When the recoil ejection of F from the surface of AlN(0001), with NH2 on three in four of the top Al atoms and NH3 on the rest, then modified (NH2 replaced by F: 1.0 per nm²) (PKA: F with 1 F–Al bond to the surface, depth from topmost atom: 0.80 Å, direction: outward normal, cell: 1.00 nm², temperature: 0 K) is calculated with r²SCAN molecular dynamics (remark: not checked against measurements; it probably comes clear as an ion, and the cost of making it neutral is counted), the estimated asymptotic outward kinetic energy of F for an initial recoil energy of 9.106 eV is 0.46 eV.